DFT results

Si on Hf's site next to interstitial Li in monoclinic HfO2 (space group P21/c) (charge 0, spin 1/2, about C1 symmetry, nucleus: O with 1 Li at 1.90 Å and 3 Hf at 2.12 to 2.21 Å, 2.73 Å from the atom with the most spin) was studied in r2SCAN on HSE06 geometries (remark: this charge is never the stable one; in a test radical the isotropic part was over 25% off the all-electron value), where its ¹⁷O isotropic hyperfine coupling constant equals -22.6 MHz and its axial component of the ¹⁷O hyperfine tensor, (A∥ − A_iso)/2 equals -4.47 MHz.